Simulation summary

| crystal | case | method | remark | E_FS relative to isolated neutral passivated site + HCl(g) [eV] |
|---|---|---|---|---|
| a Si dangling bond (backed by two Si and one O) near the interface of Al2O3 on Si(001) | 0.6 Å into the Si from interface 1, the upper (001) face of Si against Al2O3, total charge 0, reaction: among the atoms of Si-H + HCl, a step that breaks Si-H and O-H and forms Si-Cl, Al-O and H-H | HSE | one path at one site in one model; the products have a lower arrangement; not checked against measurements | 0.75 |
| dangling bond of N3≡Ga• type near the SiO₂ interface with both polar faces of Al₀.₂₅Ga₀.₇₅N | 0.6 Å into the Al0.25Ga0.75N from interface 1, the metal face, (0001), of Al0.25Ga0.75N against SiO2, total charge 0, reaction: among the atoms of Ga-H + HCl, a step that breaks Ga-O, Ga-H and Cl-H and forms Al-Cl and H-H | HISS | one path at one site in one model; an end point may not be fully relaxed; may include a change elsewhere in the stack; the path dips below its end; not checked against measurements | -0.54 |